r2SCAN run on Sr2Na2NiO2Se2 in I4/mmm finished: electronic DOS in a window of about ±0.2 eV centered on the Fermi energy = 0.207 states/eV per atom, spin polarization near the Fermi level = -77.94 %, maximum site-projected spin moment = 1.572 μ_B
mBEEF run on tetragonal zirconium selenide ZrSe in No. 129, at the lattice parameters of ZrS finished: electronic DOS in a window of about ±0.2 eV centered on the Fermi energy = 0.629 states/eV per atom
HSE06 run on tetragonal TiAu2 intermetallic in No. 139, +2.4% biaxial strain parallel to (100) finished: electronic DOS in a window of about ±0.2 eV centered on the Fermi energy = 0.307 states/eV per atom, spin polarization near the Fermi level = 33.49 %, maximum site-projected spin moment = 0.712 μ_B, strain energy = 3.727 meV/atom, ⟨σ_∥⟩ (tension positive) = 1.936 GPa
PBEsol run on hexagonal DyAu3Ga2 intermetallic in No. 191 (remark: doubtful: the run may have ended in a false, metastable or unconverged electronic or spin state) finished: electronic DOS in a window of about ±0.2 eV centered on the Fermi energy = 2.474 states/eV per atom, spin polarization near the Fermi level = -82.40 %
MS-PBEl run on tetragonal HfTiLi intermetallic in No. 129 finished: electronic DOS in a window of about ±0.2 eV centered on the Fermi energy = 0.984 states/eV per atom
PBEsol run on Ca4CuZn in P4/mmm finished: electronic DOS in a window of about ±0.2 eV centered on the Fermi energy = 0.945 states/eV per atom, Hill shear modulus = 16.82 GPa, VRH-averaged elastic modulus E = 41.98 GPa, second-order elastic constant C11 = 57.31 GPa, second-order elastic constant C12 = 13.32 GPa, second-order elastic constant C13 = 16.30 GPa
AM05 run on orthorhombic TiMoNi intermetallic in No. 69 finished: electronic DOS in a window of about ±0.2 eV centered on the Fermi energy = 1.098 states/eV per atom
r2SCAN run on tetragonal PtLi2Cu4 intermetallic in No. 139 finished: electronic DOS in a window of about ±0.2 eV centered on the Fermi energy = 0.257 states/eV per atom